formula, space group, method, mean atomic volume [Å^3/atom]
ordered In0.5Ga0.5Sb, "R3m, rhombohedral", DFT (r2SCAN), 32.1